Calculations on orthorhombic Na5Li2Hg [Pmma, no. 51] with r²SCAN yield a solar absorptance αs (flat surface) of 16 %, a plasmonic quality factor −ε1/ε2 at 555 nm of 2.54, a spectral reflectance at 555 nm of 78 %, a visible light transmission (VLT) at 10 nm film thickness of 64 %, an absolute reflectance anisotropy between polarizations at 555 nm of 6 points and a second-highest principal plasma energy divided by the highest of 0.93. Calculations on KCo2Se2 [I4/mmm] with r2SCAN+rVV10 yield a solar absorptance αs (flat surface) of 73 %, a plasmonic quality factor −ε1/ε2 at 1064 nm of 0.00, a spectral reflectance at 1064 nm of 29 %, a visible light transmission (VLT) at 10 nm film thickness of 53 % and an absolute reflectance anisotropy between polarizations at 1064 nm of 11 points. With r²SCAN, we obtain for tetragonal Cu5Zn4Ga [P4/mmm, no. 123] a solar absorptance αs (flat surface) of 22 %, a plasmonic quality factor −ε1/ε2 at 800 nm of 3.39, a spectral reflectance at 800 nm of 90 %, a visible light transmission (VLT) at 10 nm film thickness of 37 %, an absolute reflectance anisotropy between polarizations at 800 nm of 5 points and a second-highest principal plasma energy divided by the highest of 1. With r²SCAN, we obtain for tetragonal BaPd2Al2 [I4/mmm, no. 139] a solar absorptance αs (flat surface) of 29 %, a plasmonic quality factor −ε1/ε2 at 633 nm of 1.27, a spectral reflectance at 633 nm of 75 %, a visible light transmission (VLT) at 10 nm film thickness of 39 % and an absolute reflectance anisotropy between polarizations at 633 nm of 1 points. With r²SCAN, we obtain for orthorhombic NaPdGa [Pnma, no. 62] a solar absorptance αs (flat surface) of 31 %, a plasmonic quality factor −ε1/ε2 at 633 nm of 1.01, a spectral reflectance at 633 nm of 71 %, a visible light transmission (VLT) at 10 nm film thickness of 35 % and an absolute reflectance anisotropy between polarizations at 633 nm of 13 points. Calculations on rhombohedral InTiS2 [R-3m, no. 166] with r2SCAN+rVV10 yield a solar absorptance αs (flat surface) of 44 %, a plasmonic quality factor −ε1/ε2 at 633 nm of 0.36 and a spectral reflectance at 633 nm of 56 %. Calculations on orthorhombic Ta3Ru2Pt [Pmma, no. 51] with r²SCAN yield a solar absorptance αs (flat surface) of 41 %, a plasmonic quality factor −ε1/ε2 at 250 nm of 0.19, a spectral reflectance at 250 nm of 53 %, a visible light transmission (VLT) at 10 nm film thickness of 17 % and an absolute reflectance anisotropy between polarizations at 250 nm of 3 points. With r2SCAN+rVV10, we obtain for tetragonal CaCuSbAs [P4/nmm, no. 129] a solar absorptance αs (flat surface) of 40 %, a plasmonic quality factor −ε1/ε2 at 633 nm of 1.04, a spectral reflectance at 633 nm of 60 %, a visible light transmission (VLT) at 10 nm film thickness of 63 % and an absolute reflectance anisotropy between polarizations at 633 nm of 55 points. With r2SCAN+rVV10, we obtain for rhombohedral Ba2TlSn4Bi [R-3m, no. 166] a solar absorptance αs (flat surface) of 36 %, a plasmonic quality factor −ε1/ε2 at 633 nm of 0.24, a spectral reflectance at 633 nm of 61 %, a visible light transmission (VLT) at 10 nm film thickness of 22 %, an absolute reflectance anisotropy between polarizations at 633 nm of 6 points and a second-highest principal plasma energy divided by the highest of 1. Calculations on trigonal NaCu2S2 [P-3m1, no. 164] with r2SCAN+rVV10 yield a solar absorptance αs (flat surface) of 59 %, a plasmonic quality factor −ε1/ε2 at 1064 nm of 2.22, a spectral reflectance at 1064 nm of 68 %, a visible light transmission (VLT) at 10 nm film thickness of 85 %, an absolute reflectance anisotropy between polarizations at 1064 nm of 41 points and a second-highest principal plasma energy divided by the highest of 1. Calculations on orthorhombic NbNiP [Pnma, no. 62] with r²SCAN yield a solar absorptance αs (flat surface) of 46 %, a plasmonic quality factor −ε1/ε2 at 450 nm of 0.00, a spectral reflectance at 450 nm of 49 % and an absolute reflectance anisotropy between polarizations at 450 nm of 4 points. With r²SCAN, we obtain for Cu3Sb [Fm-3m] a solar absorptance αs (flat surface) of 35 %, a plasmonic quality factor −ε1/ε2 at 555 nm of 0.34, a spectral reflectance at 555 nm of 68 %, a visible light transmission (VLT) at 10 nm film thickness of 10 %, an absolute reflectance anisotropy between polarizations at 555 nm of 0 points and a second-highest principal plasma energy divided by the highest of 1. With r²SCAN, we obtain for orthorhombic LuIrP [Pnma, no. 62] a solar absorptance αs (flat surface) of 55 %, a plasmonic quality factor −ε1/ε2 at 633 nm of 0.00, a spectral reflectance at 633 nm of 47 %, a visible light transmission (VLT) at 10 nm film thickness of 29 % and an absolute reflectance anisotropy between polarizations at 633 nm of 3 points. With r²SCAN, we obtain for rhombohedral Nb2Ga7C [R-3m, no. 166] a solar absorptance αs (flat surface) of 22 %, a plasmonic quality factor −ε1/ε2 at 532 nm of 1.12, a spectral reflectance at 532 nm of 80 %, a visible light transmission (VLT) at 10 nm film thickness of 9 % and an absolute reflectance anisotropy between polarizations at 532 nm of 7 points. With r²SCAN, we obtain for BaSn4 [P6/mmm] a solar absorptance αs (flat surface) of 30 %, a plasmonic quality factor −ε1/ε2 at 532 nm of 0.60, a spectral reflectance at 532 nm of 69 %, a visible light transmission (VLT) at 10 nm film thickness of 21 %, an absolute reflectance anisotropy between polarizations at 532 nm of 21 points and a second-highest principal plasma energy divided by the highest of 1. Calculations on tetragonal Pd9Hg2Pb [I4mm, no. 107] with r²SCAN yield a solar absorptance αs (flat surface) of 35 %, a plasmonic quality factor −ε1/ε2 at 633 nm of 0.48, a spectral reflectance at 633 nm of 64 % and a visible light transmission (VLT) at 10 nm film thickness of 26 %. Calculations on half-Heusler MgCuSb [F-43m, no. 216] with r²SCAN yield a solar absorptance αs (flat surface) of 57 %, a plasmonic quality factor −ε1/ε2 at 633 nm of 0.00, a spectral reflectance at 633 nm of 44 % and a visible light transmission (VLT) at 10 nm film thickness of 24 %. With r²SCAN, we obtain for kappa-Co3AlC a solar absorptance αs (flat surface) of 51 %, a plasmonic quality factor −ε1/ε2 at 633 nm of 0.00, a spectral reflectance at 633 nm of 56 %, an absolute reflectance anisotropy between polarizations at 633 nm of 0 points and a second-highest principal plasma energy divided by the highest of 1. Calculations on InMo6S8 Chevrel phase with r²SCAN yield a solar absorptance αs (flat surface) of 57 %, a visible light transmission (VLT) at 200 nm film thickness of 0.0 %, a second-highest principal plasma energy divided by the highest of 0.73, a spectral reflectance at 555 nm of 41 %, a plasmonic quality factor −ε1/ε2 at 555 nm of 0.00 and an absolute reflectance anisotropy between polarizations at 555 nm of 1 points. With r2SCAN+rVV10, we obtain for rhombohedral Ag2IrI6 [R-3, no. 148] a solar absorptance αs (flat surface) of 77 %, a plasmonic quality factor −ε1/ε2 at 1550 nm of 0.17, a spectral reflectance at 1550 nm of 34 % and an absolute reflectance anisotropy between polarizations at 1550 nm of 19 points. With r2SCAN+rVV10, we obtain for tetragonal indium bismuthide (InBi) [P4/nmm, no. 129] a solar absorptance αs (flat surface) of 34 %, a plasmonic quality factor −ε1/ε2 at 633 nm of 0.50, a spectral reflectance at 633 nm of 75 %, a visible light transmission (VLT) at 10 nm film thickness of 14 % and an absolute reflectance anisotropy between polarizations at 633 nm of 2 points. Calculations on orthorhombic Ca2In [Pnma, no. 62] with r²SCAN yield a solar absorptance αs (flat surface) of 42 %, a plasmonic quality factor −ε1/ε2 at 555 nm of 0.37, a spectral reflectance at 555 nm of 57 %, a visible light transmission (VLT) at 10 nm film thickness of 32 % and an absolute reflectance anisotropy between polarizations at 555 nm of 17 points. Calculations on cubic Pd2As [Fm-3m, no. 225] with r²SCAN yield a solar absorptance αs (flat surface) of 35 %, a plasmonic quality factor −ε1/ε2 at 532 nm of 0.23, a spectral reflectance at 532 nm of 41 %, a visible light transmission (VLT) at 10 nm film thickness of 52 % and an absolute reflectance anisotropy between polarizations at 532 nm of 0 points. With r2SCAN+rVV10, we obtain for orthorhombic CsHg2 [Imma, no. 74] a solar absorptance αs (flat surface) of 60 %, a plasmonic quality factor −ε1/ε2 at 1064 nm of 0.26, a spectral reflectance at 1064 nm of 50 %, a visible light transmission (VLT) at 10 nm film thickness of 53 % and an absolute reflectance anisotropy between polarizations at 1064 nm of 18 points. Calculations on Ba2As [I4/mmm] with r2SCAN+rVV10 yield a solar absorptance αs (flat surface) of 67 % and a plasmonic quality factor −ε1/ε2 at 800 nm of 0.00. With r²SCAN, we obtain for LiSrIn4 [Cmcm] a solar absorptance αs (flat surface) of 25 %, a plasmonic quality factor −ε1/ε2 at 300 nm of 1.25, a spectral reflectance at 300 nm of 65 % and a visible light transmission (VLT) at 10 nm film thickness of 23 %. With r²SCAN, we obtain for rhombohedral Ti5Ga2C3 [R-3m, no. 166] a solar absorptance αs (flat surface) of 48 %, a plasmonic quality factor −ε1/ε2 at 532 nm of 0.00, a spectral reflectance at 532 nm of 48 %, a visible light transmission (VLT) at 10 nm film thickness of 24 % and an absolute reflectance anisotropy between polarizations at 532 nm of 9 points. With r²SCAN, we obtain for CaCu5-type SrCu5 [P6/mmm] a solar absorptance αs (flat surface) of 29 %, a plasmonic quality factor −ε1/ε2 at 555 nm of 0.81, a spectral reflectance at 555 nm of 62 %, a visible light transmission (VLT) at 10 nm film thickness of 39 %, an absolute reflectance anisotropy between polarizations at 555 nm of 19 points and a second-highest principal plasma energy divided by the highest of 0.65. Calculations on trigonal Sc3Cd3CN [P3m1, no. 156] with r2SCAN+rVV10 yield a solar absorptance αs (flat surface) of 38 %, a plasmonic quality factor −ε1/ε2 at 633 nm of 0.16, a spectral reflectance at 633 nm of 62 % and an absolute reflectance anisotropy between polarizations at 633 nm of 6 points. Calculations on cubic LiNiSb [F-43m, no. 216] with r²SCAN yield a solar absorptance αs (flat surface) of 29 %, a plasmonic quality factor −ε1/ε2 at 555 nm of 1.10, a spectral reflectance at 555 nm of 63 %, a visible light transmission (VLT) at 10 nm film thickness of 53 %, an absolute reflectance anisotropy between polarizations at 555 nm of 0 points and a second-highest principal plasma energy divided by the highest of 1. With r²SCAN, we obtain for cubic LiPd2Sn [Fm-3m, no. 225] a solar absorptance αs (flat surface) of 26 %, a plasmonic quality factor −ε1/ε2 at 633 nm of 1.77, a spectral reflectance at 633 nm of 73 %, a visible light transmission (VLT) at 10 nm film thickness of 59 %, an absolute reflectance anisotropy between polarizations at 633 nm of 0 points and a second-highest principal plasma energy divided by the highest of 1. With r²SCAN, we obtain for hexagonal SrRh4Ga6 [P-6m2, no. 187] a solar absorptance αs (flat surface) of 32 %, a plasmonic quality factor −ε1/ε2 at 633 nm of 0.47, a spectral reflectance at 633 nm of 64 %, a visible light transmission (VLT) at 10 nm film thickness of 26 %, an absolute reflectance anisotropy between polarizations at 633 nm of 10 points and a mean imaginary relative permittivity ε″ due to interband transitions in the 800–2500 nm range of 54.9.